Computed values

Formula  Space group  System  Theory  Remark  E_form [eV]
HfTa3C2  P63/mmc, No. 194  point defect V_Ta^{0} (6-fold site), pure-element reservoirs, 48-atom supercell  r²SCAN+SOC  doubtful: it includes the strain energy of another functional's geometry  4.80
BaAuSn  Imm2, No. 44  point defect O_i^{0}, pure-element reservoirs, 24-atom supercell  r2SCAN  -  -3.06
BaSrSi  Pnma  neutral Sr vacancy, 24-atom cell, from the pure elements  r2SCAN  -  2.42
TiW2NbO8  Pmmm  neutral W vacancy (site 1 of 2), 36-atom cell, from the pure elements  PET-MAD-S 1.6 (machine-learned potential)  -  0.12
Mg2TiO4  Pbam  neutral Ti vacancy, 28-atom cell, from the pure elements  PET-OMat-S (machine-learned potential)  -  14.44
Cr5Ir  P4/mmm, No. 123  point defect V_Cr^{0} (14-fold site), Cr-rich environment, 24 atoms per supercell  r2SCAN  doubtful  2.33
Fe7Rh  Im-3m, No. 229  point defect V_Fe^{0} (next to 6 Fe and 2 Rh), Rh-rich environment, 32 atoms per supercell  r2SCAN  -  1.91
HfZr3STe7  P3m1  neutral Zr-on-Te antisite (site 4 of 7), 48-atom cell, from the pure elements  PET-OMAD-S (machine-learned potential)  doubtful: it includes the strain energy of another functional's geometry  3.01